First-principles data

VCo2Pt8 in C2/m by r²SCAN -> D(EF) with spin-orbit interaction 0.91 per eV per atom, spin-orbit-corrected cohesive energy E_coh 5.24 eV per atom